IrFe3 (space group No. 123) was studied in LDA, where its volume equals 11.8 Å^3/atom. Within BEEF-vdW, Hf2CS MAX phase (space group P63/mmc) (-2% biaxial strain in the (0001) plane) is found to have an electronic density of states near the Fermi level (within about 0.2 eV) of 0.172 states/eV per atom, a strain energy per atom of 12.95 meV per atom and an average in-plane normal stress (+ tensile, − compressive) of -7.100 GPa. When P (A17, Cmce) is measured, the band gap is 0.3 eV. P (phosphorus) (space group No. 136) was studied in r2SCAN+D3(BJ), where its calculated energy gap equals 0.00 eV. V2B (space group No. 140) (at p = 5 GPa) was studied in r²SCAN, where its a equals 5.300 Å, its lattice parameter c equals 4.373 Å, its mass density equals 6.094 g cm⁻³, its average nearest-neighbor distance equals 2.237 Å, its minimum first-shell coordination distance d_min of V equals 2.262 Å and its longest V–neighbour distance in the first coordination sphere equals 2.801 Å. CoMn2Cr (space group No. 225) was studied in LDA (remark: doubtful), where its orbital magnetic moment of the most magnetic element equals 0.018 Bohr magnetons. Within HSE06, Zn3Co (space group No. 139) is found to have an electronic density of states near the Fermi level (within about 0.2 eV) of 0.347 states/eV per atom and an average vF of 5.993 10⁵ m/s. Within PET-MAD-S 1.6 (machine-learned potential), Pd3RhHf2 (space group No. 99) is found to have a bulk modulus of 162 GPa. Within r2SCAN+rVV10, ordered PbSn3Se3.5S0.5 (space group No. 8) is found to have a me* of 0.20 m_e. Within MACE-MPA-0 (machine-learned potential), Sr2TiBiS6 (space group R-3) (remark: without LO-TO splitting) is found to have a highest Γ-point phonon frequency of 330 1/cm. Within EAM (force field), Pd2PtAl5 (space group No. 139) is found to have a minimum optical phonon frequency ω_min at the Γ point (imaginary modes negative) of 75.80 1/cm. Within OFR2, MoO2 (molybdenum dioxide) (space group No. 205) is found to have an electronic density of states near the Fermi level (within about 0.4 eV) of 0.313 states/eV per atom, a spin polarisation near the Fermi level of 60.53 % and a highest spin magnetic moment among all atomic sites of 1.827 Bohr magnetons. LiLa2CuO2S2 (space group P-4m2) was studied in HSE06, where its volume equals 17.1 Å^3/atom. AgNiCo8 (space group No. 156) was studied in SevenNet-0 (machine-learned potential), where its minimum optical phonon frequency ω_min at the Γ point (imaginary modes negative) equals 32.26 1/cm. Lu2AlNbO7 (space group Cm) was studied in HSE06@PBE, where its calculated energy gap equals 6.23 eV. Within PBEsol, Cu2Al2Rh (space group No. 83) ((001) biaxial strain, ε = -1%) is found to have an a of 6.155 Å, a lattice parameter c of 3.408 Å, a mass density of 7.303 g cm⁻³, an average nearest-neighbor distance of 2.551 Å, a minimum first-shell coordination distance d_min of Cu of 2.533 Å and a longest Cu–neighbour distance in the first coordination sphere of 2.812 Å. Within r²SCAN, V2NbGe2Si4 (space group No. 42) is found to have an electronic density of states near the Fermi level (within about 0.2 eV) of 0.368 states/eV per atom, a GH of 128.3 GPa, a Hill-averaged Young's modulus of 306.5 GPa, a Poisson's ratio νH in the Hill approximation of 0.195, a longitudinal sound velocity vl (polycrystalline) of 7.516 km s⁻¹ and a S-wave velocity of the polycrystalline material of 4.627 km s⁻¹.